Computed values

Q: What does PBEsol give for tetragonal Pt3Ni3Sn2 (space group P-4m2, no. 115) (under uniaxial strain of -2.4% in the [110] direction) (remark: doubtful)?
A: The density of states within about 0.2 eV of the Fermi energy is 0.384 states/eV per atom.

Q: What does PBE give for antiperovskite Co3SnC (space group Pm-3m) (+1.2% biaxial strain in the (001) plane)?
A: The density of states within about 0.2 eV of the Fermi energy is 0.762 states/eV per atom, the electron spin polarization in an energy window around E_F is -26.05 %, the largest local magnetic moment (spin contribution) is 0.670 μ_B, the energy relative to the unstrained structure is 3.735 meV/atom and the mean in-plane stress σ_∥ (positive = tensile) is 4.378 GPa.

Q: What does PBE give for tetragonal SnAs2S2Te2 (space group I-4m2, no. 119) (cell parameters taken from SnIn2S2Te2)?
A: The density of states within about 0.2 eV of the Fermi energy is 0.678 states/eV per atom.

Task: estimate the PBEsol result for HfZrMo4 (space group F-43m).
Answer: density of states within about 0.2 eV of the Fermi energy 0.540 states/eV per atom

Task: estimate the PBE result for orthorhombic Zr2TaNb2N5 (space group Imm2, no. 44) (under uniaxial strain of +2% in the [100] direction).
Answer: density of states within about 0.2 eV of the Fermi energy 0.394 states/eV per atom and uniaxial stress σ (positive in tension) 6.143 GPa

Task: estimate the vdW-DF result for orthorhombic TaTi2C3 (space group Immm, no. 71).
Answer: density of states within about 0.2 eV of the Fermi energy 0.275 states/eV per atom

Q: What does LDA give for Ru2Si (space group P63/mmc) (at 3 GPa)?
A: The density of states within about 0.2 eV of the Fermi energy is 1.381 states/eV per atom and the largest local magnetic moment (spin contribution) is 0.000 μ_B.

Q: What does AM05 give for alpha-ZrSi (space group Pnma) (-2.4% biaxial strain in the (001) plane, other dimensions held)?
A: The density of states within about 0.2 eV of the Fermi energy is 0.259 states/eV per atom.

Q: What does PBEsol give for tetragonal InBP2 (space group P-4m2, no. 115)?
A: The density of states within about 0.2 eV of the Fermi energy is 0.083 states/eV per atom.

Task: estimate the rev-vdW-DF2 result for hexagonal WNbS2Te2 (space group P-6m2, no. 187).
Answer: density of states within about 0.2 eV of the Fermi energy 0.776 states/eV per atom

Task: estimate the PBE+D3(BJ) result for tetragonal Sn3C2Ge (space group I-4m2, no. 119) (under uniaxial strain of -2% in the [110] direction).
Answer: density of states within about 0.2 eV of the Fermi energy 0.133 states/eV per atom, energy relative to the unstrained structure 2.411 meV/atom and uniaxial stress σ (positive in tension) -1.834 GPa

Q: What does PBE+D3(BJ) give for hexagonal MoVS4 (space group P-6m2, no. 187)?
A: The density of states within about 0.2 eV of the Fermi energy is 0.306 states/eV per atom, the electron spin polarization in an energy window around E_F is -37.63 % and the largest local magnetic moment (spin contribution) is 0.708 μ_B.

Task: estimate the PBE result for monoclinic Na3Bi2 (space group C2/c, no. 15).
Answer: density of states within about 0.2 eV of the Fermi energy 0.322 states/eV per atom

Task: estimate the PBEsol result for orthorhombic SbTe2I (space group Pmma, no. 51).
Answer: density of states within about 0.2 eV of the Fermi energy 0.324 states/eV per atom

Q: What does rSCAN give for fluorite-type CoSi2 ((001) plane strained biaxially by -3%)?
A: The density of states within about 0.2 eV of the Fermi energy is 0.324 states/eV per atom and the avg. Fermi velocity v_F is 7.693 10⁵ m/s.

Task: estimate the LAK result for hexagonal TaWSe4 (space group P-6m2, no. 187).
Answer: density of states within about 0.2 eV of the Fermi energy 0.396 states/eV per atom

Q: What does r²SCAN give for trigonal FePtNi (space group P3m1, no. 156) ((0001) plane strained biaxially by -1%)?
A: The density of states within about 0.2 eV of the Fermi energy is 0.738 states/eV per atom, the avg. Fermi velocity v_F is 4.590 10⁵ m/s, the electron spin polarization in an energy window around E_F is -58.94 % and the largest local magnetic moment (spin contribution) is 3.031 μ_B.

Task: estimate the PBE result for monoclinic Ti4CN3 (space group C2/m, no. 12) (+2% biaxial strain parallel to (010), zero out-of-plane strain).
Answer: density of states within about 0.2 eV of the Fermi energy 0.399 states/eV per atom, energy relative to the unstrained structure 15.15 meV/atom and mean in-plane stress σ_∥ (positive = tensile) 12.04 GPa

Q: What does revTPSS give for cubic Hf4C3N (space group Pm-3m, no. 221)?
A: The density of states within about 0.2 eV of the Fermi energy is 0.177 states/eV per atom.

Q: What does vdW-DF-cx give for hexagonal Co4InBi (space group P-6m2, no. 187) (3 GPa)?
A: The density of states within about 0.2 eV of the Fermi energy is 1.617 states/eV per atom, the electron spin polarization in an energy window around E_F is -55.15 % and the largest local magnetic moment (spin contribution) is 1.077 μ_B.

Task: estimate the PBE result for rhombohedral PdCoOSe (space group R3m, no. 160).
Answer: density of states within about 0.2 eV of the Fermi energy 0.707 states/eV per atom and avg. Fermi velocity v_F 1.932 10⁵ m/s

Task: estimate the optB88-vdW result for monoclinic TaWS2Te2 (space group Cm, no. 8) (under uniaxial strain of +1% in the [010] direction).
Answer: density of states within about 0.2 eV of the Fermi energy 0.620 states/eV per atom

Task: estimate the r²SCAN result for rhombohedral TaCu (space group R-3m, no. 166).
Answer: density of states within about 0.2 eV of the Fermi energy 0.711 states/eV per atom and avg. Fermi velocity v_F 5.613 10⁵ m/s

Task: estimate the PBE result for tetragonal Li4CuF5 (space group I4/mmm, no. 139).
Answer: density of states within about 0.2 eV of the Fermi energy 0.072 states/eV per atom